1. ReOsB4 (space group P-6m2): PBE magnetic moment per atom 0.0 μ_B/atom
2. Zr3Fe (space group C2/m): r²SCAN, from the Fermi surface ⟨ħω_p⟩ 2.36 eV
3. Bi2Si2O7 (space group C2/m): HSE06 V/N 14 Å³ per atom
4. Li2PtZn (space group F-43m): PBEsol electrical resistivity at 300 K 8 μΩ cm
5. Be2P2Se6 (space group R-3): r²SCAN+rVV10 V/N 21 Å³ per atom
6. LiBeSb (space group F-43m): PBEsol magnetic moment per atom 0.0 μ_B/atom
7. Yb3AlN (space group Pm-3m): r2SCAN V/N 21 Å³ per atom
8. Na3Ra (space group P63/mmc): r2SCAN calculated density 2.49 g/cm3, decomposition energy ΔEd (compound minus competing phases) 55 meV atom⁻¹, cohesive energy Ec 1.13 eV atom⁻¹, density of states at the Fermi level 0.64 per eV per atom
9. LiLuTe6 (space group Pm-3m): r²SCAN+rVV10 V/N 30 Å³ per atom
10. epsilon-NiIn (space group P6/mmm): r2SCAN magnetic moment per atom 0.0 μ_B/atom
11. Mg2Pd2Sn (space group R-3m): PBEsol magnetic moment per atom 0.0 μ_B/atom
12. CoNiBe3 (space group Cmcm): r2SCAN calculated band-gap energy 0.0 eV